Computed values

rev-vdW-DF2 run on monoclinic BiAg5Ba2Se5S (#8) finished: hole mass (harmonic mean over directions) = 0.797 m_e
LDA run on cubic GaNaCs2H6 (#225), on the lattice of Cs2NaInH6 (remark: without LO-TO splitting) finished: top optical phonon = 1331 cm-1
PBEsol run on orthorhombic AuCoCaGe2 (#22) finished: net moment = 0.26 μB/atom
r2SCAN run on hexagonal PtZrHfN (#187) finished: volume = 15.6 Å³/atom